DFT results

| Formula | Symmetry | System | Functional | Remark | Ionization potential [eV] |
|---|---|---|---|---|---|
| ScRhZn4 | F-43m | (111) surface, ending in 3 Zn over Rh, from the bulk band edges | DFT (r2SCAN) | - | 4.06 |
| ε-bismuth oxide (010) surface | - | O termination above Bi, from the bulk band edges | DFT (r2SCAN) | - | 6.72 |
| AgNiF$_3$ (130) surface | Cmcm | Ag termination above F, from the bulk band edges | r2SCAN+U | - | 6.20 |
| P2O5 | Fdd2 | (010) surface, ending in half a plane of O over O and P, from the bulk band edges | DFT (r2SCAN) | - | 10.37 |
| anti-Ruddlesden-Popper Ba$_4$Bi$_2$O (103) surface | - | a half-occupied layer of Ba termination above Bi, from the bulk band edges | hybrid DFT (HSE06) | - | 2.05 |
| La$_2$ScRhO$_6$ (001) surface | P2$_1$/c | a half-occupied layer of La$_2$O$_2$ termination above 2 O, from the bulk band edges | DFT (r2SCAN) | - | 3.23 |
| La$_3$MnGa$_5$O$_{14}$ (10$\bar{1}$0) surface | P321 | O termination above La, from the bulk band edges | hybrid DFT (HSE06) | - | 7.39 |
| magnetoplumbite-type strontium hexaaluminate (10$\bar{1}$0) surface | - | Sr (out of SrAl$_6$O$_2$) termination above O, a half-occupied layer of O, Al$_6$O$_2$ (out of SrAl$_6$O$_2$) and 2 O, from the bulk band edges | DFT (r2SCAN) | - | 6.40 |
| CuAs$_2$ (001) surface | P2$_1$/c | CuAs termination above As, from the bulk band edges | DFT (r2SCAN) | - | 4.91 |
| Ba2Mg12Sn7 | P-3 | (11-20) surface, ending in Sn over Mg, from the bulk band edges | DFT (r2SCAN) | - | 2.94 |
| Ca2MnVO6 | P21/m | (010) surface, ending in 2 O over MnV, from the bulk band edges | r2SCAN+U | - | 6.37 |
| antiperovskite Ca3SnO | Pm-3m | (210) surface, ending in half a plane of CaSn over Ca2O, from the bulk band edges | hybrid DFT (HSE06) | - | 3.04 |
| CoNb2O6 | Pbcn | (100) surface, ending in half a plane of Co over O, from the bulk band edges | r2SCAN+U | - | 5.44 |
| lead zirconate (PbZrO$_3$) | Amm2 | (100) surface plane, a half-occupied layer of PbO termination above ZrO$_2$, from the bulk band edges | DFT (r2SCAN) | - | 5.86 |
| Na$_3$In(PO$_4$)$_2$ (111) surface | C2/m | a half-occupied layer of Na termination above O, from the bulk band edges | DFT (r2SCAN) | - | 6.41 |
| TbOCl | P4/nmm | (001) surface, ending in Cl over Tb, from the bulk band edges | hybrid DFT (HSE06) | 4f levels left out | 8.36 |
| Ba(N$_3$)Cl (001) surface | P2$_1$/m | N termination above 2 N, from the bulk band edges | DFT (r2SCAN) | - | 6.28 |
| Ba2GeO4 | P21/c | (010) surface, ending in half a plane of Ba2O2 over Ba, 2 O, GeO, GeO, 2 O, Ba and Ba2O2, from the bulk band edges | DFT (r2SCAN) | - | 4.57 |
| Sb$_2$Te$_2$S (01$\bar{1}$11) surface | R$\bar{3}$m | Te termination above Sb, from the bulk band edges | r2SCAN+rVV10 | - | 4.53 |
| Gd2(C3H2O6)3·6H2O | R32 | (0001) surface, ending in Gd over 3 O, from the bulk band edges | hybrid DFT (HSE06) | - | 7.98 |
| trigonal cesium nitrate (11$\bar{2}$0) surface | - | O termination above a half-occupied layer of O, Cs$_2$N$_2$O$_2$ (out of Cs$_3$N$_3$O$_2$), 2 O (out of 3 O) and O, from the bulk band edges | hybrid DFT (HSE06) | - | 7.17 |
| CaFe$_3$O$_5$ (001) surface | Cmcm | O termination above Fe, from the bulk band edges | hybrid DFT (HSE06) | - | 5.63 |
| stannous sulfate (SnSO$_4$) | P$\bar{1}$ | (001) surface plane, a half-occupied layer of O termination above S, from the bulk band edges | hybrid DFT (HSE06) | - | 7.01 |
| ordered Hg$_{0.5}$Zn$_{0.5}$Te (100) surface | Pmc2$_1$ | ZnTe termination above HgTe, from the bulk band edges | r2SCAN+rVV10 | - | 5.10 |
| copper hydroxyfluoride (Cu(OH)F) | P2$_1$/c | (11$\bar{1}$) surface plane, F termination above Cu, from the bulk band edges | hybrid DFT (HSE06) | - | 8.05 |
| cesium silver antimony chloride double perovskite (100) surface | - | a half-occupied layer of Cs$_2$Cl$_2$ termination above AgSbCl$_4$, from the bulk band edges | r2SCAN+rVV10 | - | 4.04 |
| LaBN2 | P-1 | (010) surface, ending in N over B, from the bulk band edges | DFT (r2SCAN) | - | 5.02 |
| Ca$_3$AlP$_3$ (101) surface | Pnma | Ca (out of CaP) termination above P (out of CaP) and Ca, from the bulk band edges | DFT (r2SCAN) | - | 3.07 |
| Y$_2$SnSe$_4$ (30$\bar{1}$) surface | C2/m | 2 Se termination above Y, from the bulk band edges | hybrid DFT (HSE06) | - | 4.88 |
| magnesium nitrate (Mg(NO$_3$)$_2$) | Pa$\bar{3}$ | (111) surface plane, 3 O termination above N$_3$O$_3$, from the bulk band edges | hybrid DFT (HSE06) | - | 9.48 |
| GeB$_3$ (110) surface | Imma | B termination above 2 B, from the bulk band edges | DFT (r2SCAN) | - | 4.98 |
| Sb$_3$AsTe$_6$ (001) surface | P2$_1$/m | Te termination above Sb, Te and Te, from the bulk band edges | r2SCAN+rVV10 | - | 4.52 |